{"formula": "bare (001) surface of monoclinic HfO2", "case": "F atom (bonded to 2 Hf of the surface; F-surface Hf 2.08 to 2.16 Å) of reacted hexafluorobutadiene (split into C4F4 (on Hf and O) and 2 × F (on Hf)), adsorption density 0.95 nm⁻²", "xc": "PBEsol ΔSCF on r2SCAN+rVV10 geometries", "remark": "its lab check passed, but had no case like this; the surface is metastable, as it has a lower form; other products may be lower", "core-level F 1s binding energy (from the vacuum level of the adsorbate-free surface, calibrated to one measured line) [eV]": 690.27}